DFT results

With DFT-r2SCAN, we obtain for a Ga atom (bonded to 4 O; 2.99 Å from the defect) at an O vacancy holding one H (charge -1; as H on metal; the missing O was bonded to 2 Ga and 1 Zn; nearest metals Ga at 1.6 Å, Zn at 1.7 Å, Ga at 2.1 Å, Ga at 3.1 Å and Zn at 3.5 Å) in InGaZnO4 quenched into the amorphous state at 3 K ps⁻¹ (remark: such values missed their lab check; a learned potential made the glass; it may ionize in a larger cell; metals trap two of the electrons, and in HSE06 such forms are almost never as stable as charge +1) a quadrupole coupling C_Q of ⁷¹Ga of -14.4 MHz and a field-gradient asymmetry η of 0.81.